{"formula": "trigonal Ba3 Bi1 O9 Sb2", "sg": "#164", "xc": "r2SCAN meta-GGA", "enthalpy of formation [eV/atom]": -2.2}
{"formula": "monoclinic Fe3 Ni2 Pt4", "sg": "#12", "xc": "r2SCAN meta-GGA", "enthalpy of formation [eV/atom]": -0.3}
{"formula": "C14H14IN3O3S", "sg": "P-1", "xc": "r²SCAN+rVV10", "enthalpy of formation [eV/atom]": -0.1}
{"formula": "tetragonal B2 Ga1 Hf2 Ru5", "sg": "#127", "xc": "r2SCAN meta-GGA", "enthalpy of formation [eV/atom]": -0.7}
{"formula": "C4H14CaN2O7", "sg": "P-1", "xc": "r²SCAN+rVV10", "enthalpy of formation [eV/atom]": -0.9}
{"formula": "K2Sm2PaSe6", "sg": "C2/m", "xc": "r²SCAN+rVV10", "enthalpy of formation [eV/atom]": -1.9}
{"formula": "trigonal ordered TiSb0.25As0.5P0.25", "sg": "#164", "xc": "r2SCAN meta-GGA", "enthalpy of formation [eV/atom]": -1.0}
{"formula": "BaCa3Au", "sg": "Pm-3m", "xc": "r2SCAN meta-GGA", "enthalpy of formation [eV/atom]": -0.4}
{"formula": "trigonal Ag1 Bi1 F6 Zn1", "sg": "#163", "xc": "r2SCAN meta-GGA", "enthalpy of formation [eV/atom]": -2.2}
{"formula": "Eu4AmO(BO3)3", "sg": "Cm", "xc": "r2SCAN meta-GGA", "enthalpy of formation [eV/atom]": -3.1}
{"formula": "orthorhombic Ir5 Pd1", "sg": "#65", "xc": "r2SCAN meta-GGA", "enthalpy of formation [eV/atom]": 0.1}
{"formula": "tetragonal S2 Sr1", "sg": "#140", "xc": "r2SCAN meta-GGA", "enthalpy of formation [eV/atom]": -1.6}
{"formula": "tetragonal Lu1 Os2 Si2", "sg": "#139", "xc": "r2SCAN meta-GGA", "enthalpy of formation [eV/atom]": -0.7}
{"formula": "monoclinic Ba3 Lu1 Sb3", "sg": "#15", "xc": "r²SCAN+rVV10", "enthalpy of formation [eV/atom]": -1.3}
{"formula": "Ba2NpCmO6", "sg": "Fm-3m", "xc": "r2SCAN meta-GGA", "enthalpy of formation [eV/atom]": -3.3}
{"formula": "tetragonal C4 N4 Ni1 Zn1", "sg": "#132", "xc": "r2SCAN meta-GGA", "enthalpy of formation [eV/atom]": 0.2}